Computed values

A (11-20) slab of cadmium nickel selenide CdNiSe2 [No. 160] (6.1-Å-thick slab) was studied in DFT-PBE, where its work function φ equals 4.99 eV. Within DFT-r2SCAN, a (100) slab of LuNi2B2C (lutetium nickel borocarbide) [No. 139] (3.5-Å-thick slab) is found to have a density of states within about 0.2 eV of the Fermi energy of 0.508 states/eV per atom.